Q: What does PBE0-D3(BJ)//ωB97X-D3(BJ) give for the reactant complex of the gas-phase ligand exchange SiHCl(CH3)2 + Al(CH3)3 → SiH(CH3)3 + Al(CH3)2Cl (singlet) (remark: not checked against measurements)?
A: The H − H(separated reactants) at 298 K is -34.6 kJ/mol.

Task: estimate the DFT-HSE06 result for an O atom (bonded to 2 Ga at 1.89 to 1.99 Å, 1 Al at 1.93 Å and 1 Zn at 2.16 Å; 3.0 Å from the defect's centre; 0.9 Å into the amorphous InGaZn4O7 from the interface) at an O vacancy with added F (charge +1; 0.3 Å into the amorphous Al2O3 from the interface) in a stack of amorphous InGaZn4O7 capped with amorphous Al2O3 (remark: one small model of the interface).
Answer: IAO atomic charge of oxygen in the electronic ground state -0.85 e

Task: estimate the r2SCAN+rVV10 with PBEsol's Born charges and ε∞ result for perovskite-phase CaTiO3 with Pb occupying 6 of the Ca sites in 8 formula units (one quasi-random cell, stress-free, space group Pmm2, pseudocubic axes a ≤ b ≤ c, single domain at 0 K and fixed strain) (remark: this method missed its lab check; functionals give different forms of the perovskite cell; the cell is polar, so this may be a frozen ferroelectric's response; r2SCAN+rVV10 overestimates undoped CaTiO3's permittivity).
Answer: a-axis relative permittivity between −1 and +1 MV/cm 57.8, induced polarization P_ind (1 MV/cm, E ∥ a) 5.03 μC/cm2 and ESD at 1 MV/cm along a 2.50 J/cm³

Q: What does DFT-HSE06 give for the Cl-Y pair (Cl(O)–Y(Zr)) in monoclinic ZrO2 (charge -1, spin 1/2, on the O site with 3 Zr at a mean 2.09 Å, about C1 symmetry, nucleus: Cl with 2 Zr at 2.44 to 2.46 Å, 3 O at 2.62 to 2.75 Å and 1 Y at 2.67 Å, part of the defect, 2.46 Å from the atom with the most spin) (remark: the isotropic part lacks core polarization; in a test radical the isotropic part was over 25% off the all-electron value)?
A: The ³⁵Cl A-tensor eigenvalue with the smallest absolute value is -1.98 MHz, the intermediate-magnitude principal value of the ³⁵Cl hyperfine tensor is -2.61 MHz and the ³⁵Cl HFC tensor principal component (largest in magnitude) is -3.44 MHz.

Task: estimate the DFT-PBEsol result for the band of the O-H stretch of hydrogen-bonded OH bonded to two Hf (one mode per cell) at the reacting site before the step N-H* + SiMe3(NMe2) → N-SiMe3* + HNMe2 on aminated m-HfO2(001) carrying 3.8 μ2-NH2 and 3.8 μ2-OH per nm² (simulation cell of 1.1 nm²) (remark: not checked against measurements).
Answer: infrared intensity per cell for polarization perpendicular to the surface 1.2 km/mol

Q: What does HSE06 (partly with r2SCAN force constants) + T-matrix and Boltzmann transport give for interstitial C in c-In2O3 (+4 charge state, 1 × 10²⁰ defects per cm³, at 300 K within the relaxation time approximation, excluding scattering by free carriers) (remark: the same calculation in r2SCAN missed its lab check on dopants that give free carriers; the defect's scattering is probably a little low)?
A: The frequency below which phonons contribute 50% of κL is 1.2 THz and the MFP below which phonons contribute 50% of the lattice thermal conductivity is 160 nm.

Q: What does optB86b-vdW on r2SCAN geometries give for an Au dopant on a vanadium site in V2N (P-31m, #162) (element-rich limits at μi = μi(pure element) or where a vacancy formation energy reaches zero, other compounds neglected) (remark: not checked against measurements)?
A: The Au impurity formation energy in the V-rich limit, referenced to bulk Au is 4.34 eV and the Au impurity formation energy in the N-rich limit, referenced to bulk Au is 2.69 eV.

Task: estimate the PBEsol ΔSCF on r2SCAN+rVV10 geometries result for a Cl atom (bonded to Al of the surface; one of 2 alike) of reacted SiCl2 (split into Si (on O) and 2 × Cl (on Al)) on pristine α-Al2O3(0001) (coverage 0.73 × 10¹⁴ cm⁻²) (remark: its lab check passed, but had no case like this; other products may be lower).
Answer: EB(Cl 2p3/2) (adsorbate-free surface E_vac = 0, calibrated to one experimental line) 203.04 eV

Q: What does LC-ωPBE-D3(BJ)/SMD//B3LYP-D4 give for the SiH(OH)-Si + NH2O⁻ reaction in water (Si–Si cleavage, (100)-like edge of the H-capped Si10 cage) (3 additional explicit water molecules, 1 M etchant, associative mechanism) (remark: this method missed its lab check)?
A: The G_rel of the product complex (25 °C, reference: infinitely separated reactants) is -69.7 kJ/mol.

Task: estimate the DFT-r2SCAN result for an In atom (bonded to 6 O; 3.50 Å from the defect) at an O vacancy (charge 0; the missing O was bonded to 2 Ga and 1 Zn; nearest metals Ga at 1.5 Å, Ga at 1.7 Å, Zn at 2.1 Å, Ga at 3.2 Å and In at 3.5 Å) in In-Ga-Zn oxide (amorphous, 10:1:1 metal atomic ratio) (remark: such values missed their lab check, which had only other elements; a learned potential made the glass; it may ionize in a larger cell).
Answer: ¹¹⁵In quadrupole coupling C_Q (eQV_zz/h) -233 MHz and quadrupole asymmetry parameter η 0.24

Q: What does DFT-r2SCAN give for an As dangling bond (backed by two Ga and one As) with O in place of the As near the interface of Al2O3 on As-terminated GaAs(001) (bottom As-terminated (001) GaAs/Al2O3 interface #2, site 1.2 Å into GaAs) (remark: one site in one model; the same calculation in HSE06 missed its lab check)?
A: The (-1/-2) charge transition level above the VBM of GaAs is 0.53 eV.

Task: estimate the DFT-r2SCAN result for Y-doped polar orthorhombic ZrO2 (Pca2₁) with Y on 12.5% of cation sites and charge-compensating vacancies on 3.12% of O sites ((001)-oriented film at 0% biaxial strain, single Zr28Y4O62 special quasirandom structure) (remark: not checked against measurements; a more distorted form of the stress-free polar phase is lower).
Answer: mean static relative permittivity at constant strain 26.0, static relative permittivity εr along the film normal at constant strain 30.8, ε∞ (mean) 4.83, static dielectric constant along the long a axis at fixed strain 21.1, static relative permittivity εr along the b axis at constant strain 26.1 and static dielectric constant parallel to the polarization axis c at constant strain 30.8

Q: What does r2SCAN+rVV10 give for 6-layer WS2 in AbA BcB AbA CaC AbA BcB stacking (sites labeled bottom to top, uppercase for anions and lowercase for cations) (remark: not checked against measurements)?
A: The VBM weight on layer 6 from the bottom is 3 %, the conduction band edge Ec at 0.53 of the Γ–K distance from the zone center, relative to the vacuum level on the upper side is -4.135 eV, the CBM weight on layer 1 from the bottom is 3 %, the CBM weight on layer 2 from the bottom is 9 %, the CBM weight on layer 3 from the bottom is 24 % and the CBM weight on layer 4 from the bottom is 40 %.

Q: What does optB88-vdW//rev-vdW-DF2 give for the reaction Mo((CH3)3CN)2(N(CH3)2)2* → Mo(CH3C(CH2)(CH3)N)((CH3)3CN)(N(CH3)2)2* + H* on Mo(321) precovered with 1.8 (CH3)3CN per nm² (A = 1.67 nm²) (remark: the same calculation in rev-vdW-DF2 missed its lab check on clean surfaces' barriers; it may split as it lands)?
A: The intrinsic activation energy of the surface step, from the adsorbed reactant is 0.74 eV.

Q: What does DFT-HSE06 give for an In dopant on a Sn site in rutile SnO2 (P4_2/mnm, #136) (charge 0, spin 1/2, about Cs symmetry, nucleus: Sn with 6 O at 2.06 to 2.08 Å, 4.78 Å from the atom with the most spin, mean of 2 alike) (remark: the isotropic part lacks core polarization)?
A: The tin-119 hyperfine tensor eigenvalue with the smallest absolute value is 15.4 MHz, the ¹¹⁹Sn hyperfine A-tensor eigenvalue with the second-largest absolute value is 18.0 MHz and the largest-magnitude principal value of the ¹¹⁹Sn hyperfine tensor is 18.0 MHz.

Task: estimate the ωB97M-V/SMD//B3LYP-D4 result for Si–O bond scission in aqueous Si(OSiH3)2Cl-OSiH3, a molecular model of SiO2, by H2O with the aid of H3PO4 (3 additional explicit water molecules, 1 M etchant, associative mechanism) (remark: this method missed its lab check).
Answer: reactant-complex free energy at 25 °C, referenced to the free reactants 30.5 kJ/mol, G_rel of intermediate 2 (adduct, 25 °C, reference: reactants at infinite separation) 45.5 kJ/mol and G(TS3, Si-O breaking) − ΣG(isolated reactants) at 25 °C 56.7 kJ/mol

Task: estimate the HSE06 on r2SCAN geometries result for an In atom (neighbours O at 2.07, 2.16, 2.18, 2.33 and 2.34 Å; H at 1.88 Å; nearest metal Ga at 2.96 Å; 1.88 Å from the defect) at an O vacancy holding one H (charge 0; as H on metal; the missing O was bonded to 2 In and 1 Ga; nearest metals In at 2.0 Å, In at 2.1 Å, Ga at 2.2 Å, Ga at 3.4 Å and In at 3.5 Å) in melt-quenched amorphous InGaZnO4 (quench rate 270 K/ps) (remark: not checked against measurements; a learned potential made the glass; the structure isn't a minimum in HSE06; this method's Ga and In couplings were 30 to 70% too small in two measured radicals; the isotropic part lacks core polarization; this form is never the stable one in HSE06).
Answer: Fermi contact term for ¹¹⁵In 826 MHz, A_min(¹¹⁵In) (hyperfine principal value of smallest magnitude) 783 MHz, second-strongest principal hyperfine coupling to the indium-115 nucleus 783 MHz and principal ¹¹⁵In hyperfine coupling constant of greatest magnitude 913 MHz

Task: estimate the RPBE//r2SCAN+rVV10 result for the reaction HCl(g) → Cl(surface) + 1/2 H2(g) on initially clean Ta(110) after adsorption of 19.6 Cl atoms per nm² (cell area 0.92 nm²) (remark: r2SCAN+rVV10 missed its lab check; a rebuilt layer, which a real surface needn't reach).
Answer: cumulative average reaction energy up to this coverage, starting from zero -0.76 eV

Q: What does rev-vdW-DF2 give for atomic oxygen on the stepped (211) surface of iridium (5.5 O/nm² adlayer (4 per cell), weakest-bound atom in its most stable position, in the presence of the other adatoms)?
A: The lowest of three vibrational eigenfrequencies with only the O atom free to move is 139 cm^-1, the vibrational wavenumber of O in the frozen host (intermediate mode of three) is 482 cm^-1 and the highest of the three O normal-mode frequencies in a rigid host is 601 cm^-1.

Task: estimate the PBEsol on rescaled r2SCAN geometries result for migration of the Cl interstitial in WSi2 (I4/mmm, #139) (remark: not checked against measurements).
Answer: migration energy Em within the (001) plane excluding ZPE 1.74 eV and activation energy for migration in the (001) plane including r2SCAN zero-point energy 1.72 eV

Task: estimate the ωB97X-D3(BJ) result for the gas-phase insertion reaction of SiF2 with Ta(CH3)3Cl2 giving Ta(SiF2CH3)(CH3)2Cl2.
Answer: partial charge on the product's tantalum atom (Hirshfeld scheme) 0.57 e and partial charge on the product's silicon atom (Hirshfeld scheme) 0.34 e

Task: estimate the r2SCAN with half a core hole result for an O atom (of a hydroxyl; neighbours In at 2.21 Å (which has 6 O), In at 2.24 Å (5 O), In at 2.37 Å (6 O); H at 0.992 Å; 0.99 Å from the defect) at interstitial H (charge +1; as a hydroxyl; nearest metals Ga at 2.5 Å, In at 2.6 Å, In at 2.6 Å, In at 2.9 Å and In at 3.1 Å) in In-Ga-Zn oxide (amorphous, 5:1:3 metal atomic ratio) (1 eV broadening applied, energy calibrant: measured ZnO peak) (remark: not checked against measurements; a learned potential made the glass).
Answer: cross section at the 1st of 3 maxima in the O K-edge NEXAFS spectrum 0.94 Mb, X-ray absorption cross-section σ at the 2nd of 3 O K-edge peaks 1.32 Mb and maximum cross-section of the 3rd of 3 peaks in the O K-edge absorption spectrum 0.49 Mb

Task: estimate the DFT-r2SCAN result for substitutional F on the O site in amorphous Ga-Zn-O (Ga:Zn = 1:2) (parent site O, CN = 4: Ga (1.92 Å), Zn (1.96, 1.99, 2.09 Å)) (remark: a learned potential made the glass; not checked against measurements; one site in one model; includes a lasting rearrangement of the glass).
Answer: Fermi level, counted upwards from the conduction band minimum, at which the ion takes two electrons and parts into a neutral O vacancy and a distant ion (charge +1) 0.12 eV

Task: estimate the RPBE on rescaled rev-vdW-DF2 geometries result for N diffusing outward at the Al-terminated γ-phase TiAl(110) surface (indices of the four-atom cell, 1.5 N atoms/nm², from its most stable site up to 2.15 Å deep to that on the surface) (remark: not checked against measurements).
Answer: overall energy barrier without zero-point correction 1.76 eV